DFT results

| Crystal | Case | Method | Remark | Result |
|---|---|---|---|---|
| Cu(111) (clean surface) | reaction Si2Cl6 → Si2Cl5* + Cl* at a full inhibitor layer of butanethiol (bound by BuSH → C4H9S* + ½ H2; 6.1 per nm²), 1.48 nm² cell, gas at 10 Pa | transition-state theory on rev-vdW-DF2//r2SCAN+rVV10 | not checked against measurements; a surface atom is drawn up, over an unknown barrier; from a constrained structure, not a true saddle; its electronic state is in doubt; the final products' energy is unknown; with estimated vibrations | log10 of the site-normalised net rate (s⁻¹) at 250 °C, parallel reactions not considered -46.8; log10 of the site-normalised net rate (s⁻¹) at 400 °C, parallel reactions not considered -36.4; log10 of the site-normalised net rate (s⁻¹) at 550 °C, parallel reactions not considered -29.7 |
| the gas-phase dissociation GaFBr → GaBr + F | - | B2GP-PLYP-D3(BJ)//ωB97X-D3(BJ) | not checked against measurements | bond cleavage energy at 0 K 3.15 eV |